Simulation summary

At the r2SCAN on r2SCAN+rVV10 geometries level, an O atom (in C7H12HfNO; bonded to H and Hf, and to Hf of the surface) of the adsorbed product of the step O-Hf(C5H5)(NMe2)2* + H2O → O-Hf(C5H5)(NMe2)(OH)* + HNMe2 (earlier: HfCp(NMe2)3 binds at O-H and loses NMe2 as HNMe2) on hydroxylated m-HfO2(-111) slab with 2.3 singly coordinated and 2.3 bridge-bonded OH groups per nm² of surface (adsorbed at a surface density of 0.76 × 10¹⁴ per cm²) (remark: the product may have lower forms) shows a Q_Bader of O (ground state) of -1.30 e, a Bader atomic charge q(O) in the core-hole final state, hole charge counted of -0.98 e and a number of electrons gained by the adsorbate on core-hole formation from Bader analysis, which overestimates the charge transfer of 0.21.
At the LC-ωPBE + transition-state theory with a kT/h prefactor level, a Si dangling bond (backed by three C) near the interface of SiO2 on the polar faces of 4H-SiC (model 2) (0.7 Å into the 4H-SiC from interface 1, the Si face, (0001), of 4H-SiC against SiO2, total charge 0, reaction: Si• + H2 → Si-H + H) (remark: one path at one site in one model; the same calculation in HSE06 missed its lab check) shows a lg(kf/s⁻¹), ZPE-corrected, at 125 °C of 7.7 and a lg(kf/s⁻¹), ZPE-corrected, at 400 °C of 10.1.